{"compound": "gaseous GaCl2(NEtMe)", "system": "name: dichloro(ethylmethylamido)gallium", "method": "binary-encounter-Bethe (BEB) theory on G0W0 levels//ωB97X-D3(BJ)", "remark": "not checked against measurements", "electron energy at the peak of the ionization cross section [eV]": 74}
{"compound": "gaseous HCO", "system": "name: formyl radical", "method": "binary-encounter-Bethe (BEB) theory on G0W0 levels//ωB97X-D3(BJ)", "remark": "not checked against measurements", "electron energy at the peak of the ionization cross section [eV]": 90}
{"compound": "gaseous Si(NMe2)2(OH)", "system": "name: bis(dimethylamido)(hydroxo)silicon", "method": "binary-encounter-Bethe (BEB) theory on G0W0 levels//ωB97X-D3(BJ)", "remark": "not checked against measurements", "electron energy at the peak of the ionization cross section [eV]": 74}
{"compound": "gaseous C7F8", "system": "name: octafluorotoluene", "method": "binary-encounter-Bethe (BEB) theory on G0W0 levels//ωB97X-D3(BJ)", "remark": "not checked against measurements", "electron energy at the peak of the ionization cross section [eV]": 108}
{"compound": "gaseous GeHBr", "system": "name: bromogermylene", "method": "binary-encounter-Bethe (BEB) theory on G0W0 levels//ωB97X-D3(BJ)", "remark": "not checked against measurements", "electron energy at the peak of the ionization cross section [eV]": 55}
{"compound": "gaseous SbCl3(NH3)", "system": "name: amminetrichloroantimony", "method": "binary-encounter-Bethe (BEB) theory on G0W0 levels//ωB97X-D3(BJ)", "remark": "not checked against measurements", "electron energy at the peak of the ionization cross section [eV]": 66}
{"compound": "gaseous GeClBr3", "system": "name: tribromochlorogermane", "method": "binary-encounter-Bethe (BEB) theory on G0W0 levels//ωB97X-D3(BJ)", "remark": "not checked against measurements", "electron energy at the peak of the ionization cross section [eV]": 62}
{"compound": "gaseous SiCl2Br", "system": "name: bromodichlorosilyl radical", "method": "binary-encounter-Bethe (BEB) theory on G0W0 levels//ωB97X-D3(BJ)", "remark": "not checked against measurements", "electron energy at the peak of the ionization cross section [eV]": 64}
{"compound": "gaseous SiH2(OMe2)", "system": "name: (dimethyl ether)dihydridosilicon", "method": "binary-encounter-Bethe (BEB) theory on G0W0 levels//ωB97X-D3(BJ)", "remark": "not checked against measurements", "electron energy at the peak of the ionization cross section [eV]": 66}
{"compound": "gaseous SOF4", "system": "name: thionyl tetrafluoride", "method": "binary-encounter-Bethe (BEB) theory on G0W0 levels//ωB97X-D3(BJ)", "remark": "not checked against measurements", "electron energy at the peak of the ionization cross section [eV]": 117}
{"compound": "gaseous SbH2(NHtBu)", "system": "name: (tert-butylamido)dihydridoantimony", "method": "binary-encounter-Bethe (BEB) theory on Hartree-Fock orbitals with an ωB97M-V threshold", "remark": "not checked against measurements", "electron energy at the peak of the ionization cross section [eV]": 70}
{"compound": "gaseous GeF4(thf)", "system": "name: tetrafluoro(tetrahydrofuran)germanium", "method": "binary-encounter-Bethe (BEB) theory on G0W0 levels//ωB97X-D3(BJ)", "remark": "not checked against measurements", "electron energy at the peak of the ionization cross section [eV]": 95}
{"compound": "gaseous TeHBr", "system": "name: bromohydridotellurium", "method": "binary-encounter-Bethe (BEB) theory on G0W0 levels//ωB97X-D3(BJ)", "remark": "not checked against measurements", "electron energy at the peak of the ionization cross section [eV]": 54}
{"compound": "gaseous GeBrI", "system": "name: bromoiodogermylene", "method": "binary-encounter-Bethe (BEB) theory on G0W0 levels//ωB97X-D3(BJ)", "remark": "not checked against measurements", "electron energy at the peak of the ionization cross section [eV]": 54}
{"compound": "gaseous CFCl2I", "system": "name: dichlorofluoroiodomethane", "method": "binary-encounter-Bethe (BEB) theory on G0W0 levels//ωB97X-D3(BJ)", "remark": "not checked against measurements", "electron energy at the peak of the ionization cross section [eV]": 71}
{"compound": "gaseous InFCl", "system": "name: chlorofluoroindium", "method": "binary-encounter-Bethe (BEB) theory on G0W0 levels//ωB97X-D3(BJ)", "remark": "not checked against measurements", "electron energy at the peak of the ionization cross section [eV]": 84}